At the r2SCAN+rVV10 level, a gain peak (mostly the O-H stretch of hydrogen-bonded OH bonded to Si; the higher in wavenumber of 2 such) in the infrared difference spectrum (after less before, reacting groups only, field normal to the surface, 20 cm-1 line width) of the step Ru(chd)(CO)3 → Ru(chd)(CO)2* + CO (chd = 1,3-cyclohexadiene) on hydroxylated α-cristobalite SiO2(101) (single silanols, 4.9 OH/nm²) (A_cell = 1.6 nm²) (remark: not checked against measurements; the product may have lower forms) shows an IR intensity gained per cell (single-line equivalent at equal height) of 62 km/mol.

According to r2SCAN+rVV10, a gain peak (mostly the O-H stretch of hydrogen-bonded OH bonded to Ga and In; the higher in wavenumber of 2 such) in the infrared difference spectrum (after less before, reacting groups only, field normal to the surface, 20 cm-1 line width) of the step O-H* + O-WF5* → (O)2WF4* + HF (earlier: WF6 binds at O-H and loses F as HF) on amorphous InGaZnO4 surface model (OH coverage = 6.9 nm⁻²) (A_cell = 1.2 nm²) (remark: not checked against measurements; one small patch, and a learned potential made the glass; the product may have lower forms) has an IR intensity gained per cell (single-line equivalent at equal height) of 47 km/mol.

According to r2SCAN+rVV10, a gain peak (mostly the symmetric C-H stretch of CH3 bonded to C) in the infrared difference spectrum (after less before, reacting groups only, field normal to the surface, 20 cm-1 line width) of the step EtSH → SEt* + H* (EtSH dissociates at a bond to H) on clean Mo(110) surface (A_cell = 1.1 nm²) (remark: not checked against measurements; the product may have lower forms) has an IR intensity gained per cell (single-line equivalent at equal height) of 4.4 km/mol.

At the r2SCAN+rVV10 level, a gain peak (mostly the antisymmetric deformation of CH3 bonded to N) in the infrared difference spectrum (after less before, reacting groups only, field normal to the surface, 20 cm-1 line width) of the step O-H* + Hf(NMe2)4 → O-Hf(NMe2)3* + HNMe2 on 4H-SiC(0001), with one OH on each top Si atom (1.0 nm² cell) (remark: not checked against measurements; an idealized termination; the product may have lower forms) shows an IR intensity gained per cell (single-line equivalent at equal height) of 7.3 km/mol.

According to r2SCAN+rVV10, a gain peak (mostly the antisymmetric deformation of CH3 bonded to Si) in the infrared difference spectrum (after less before, reacting groups only, field normal to the surface, 20 cm-1 line width) of the step SiMe3(NMe2) → SiMe3* + NMe2* on bare GaAs(110) surface (A_cell = 1.4 nm²) (remark: not checked against measurements; the product may have lower forms) has an IR intensity gained per cell (single-line equivalent at equal height) of 4.8 km/mol.

According to r2SCAN+rVV10, a gain peak (mostly the Si-H stretch of SiH bonded to three Si) in the infrared difference spectrum (after less before, reacting groups only, field normal to the surface, 20 cm-1 line width) of the step SiH2Cl2(g) → SiHCl2* + H* (at two bonded surface atoms (bare Ge and bare Ge)) on otherwise H-covered Si(110) (1.3 nm² cell) (remark: not checked against measurements; the product may have lower forms) has an IR intensity gained per cell (single-line equivalent at equal height) of 10 km/mol.

At the r2SCAN+rVV10 level, a gain peak (mostly the symmetric Ge-H stretch of GeH3 bonded to Ge) in the infrared difference spectrum (after less before, reacting groups only, field normal to the surface, 20 cm-1 line width) of the step Ge2H6(g) → GeH3* + GeH3* (at the two atoms of one dimer (bare Ge and bare Ge)) on Ge(001)-2×1 with all other surface sites capped by H (A_cell = 2.6 nm²) (remark: not checked against measurements; the product may have lower forms) shows an IR intensity gained per cell (single-line equivalent at equal height) of 60 km/mol.

At the r2SCAN+rVV10 level, a gain peak (mostly the O-H stretch of hydrogen-bonded OH bonded to two Al and Ru; the lower in wavenumber of 2 such) in the infrared difference spectrum (after less before, reacting groups only, field normal to the surface, 20 cm-1 line width) of the step O-H* + Ru(EtCp)2 → O-Ru(EtCp)* + EtCpH on hydroxylated α-Al2O3(0001) slab bearing 15.3 bridging OH per square nanometer of surface (A_cell = 1.4 nm²) (remark: not checked against measurements; the product may have lower forms) shows an IR intensity gained per cell (single-line equivalent at equal height) of 8.2 km/mol.

At the r2SCAN+rVV10 level, a gain peak (mostly the symmetric C-H stretch of CH3 bonded to N) in the infrared difference spectrum (after less before, reacting groups only, field normal to the surface, 20 cm-1 line width) of the step N-H* + Mo(NtBu)2(NMe2)2 → N-Mo(NtBu)2(NMe2)* + HNMe2 on β-Si3N4(0001) with 6.0 NH2 and 6.0 NH per nm² (1.5 nm² cell) (remark: not checked against measurements; the product may have lower forms) shows an IR intensity gained per cell (single-line equivalent at equal height) of 50 km/mol.

At the r2SCAN+rVV10 level, a gain peak (mostly the rock of CH3 bonded to N; the lower in wavenumber of 2 such) in the infrared difference spectrum (after less before, reacting groups only, field normal to the surface, 20 cm-1 line width) of the step SiMe3(NMe2) → SiMe3* + NMe2* on clean (-111) facet of m-HfO2 (A_cell = 1.3 nm²) (remark: not checked against measurements; the product may have lower forms) shows an IR intensity gained per cell (single-line equivalent at equal height) of 3.3 km/mol.

According to r2SCAN+rVV10, a gain peak (mostly the Mo-O stretch of O bonded to Mo) in the infrared difference spectrum (after less before, reacting groups only, field normal to the surface, 20 cm-1 line width) of the step MoO2Cl2 → MoO2Cl* + Cl* on bare β-Ga2O3(010) (1.4 nm² cell) (remark: not checked against measurements; other bonds also changed, which the equation doesn't show; the product may have lower forms) has an IR intensity gained per cell (single-line equivalent at equal height) of 61 km/mol.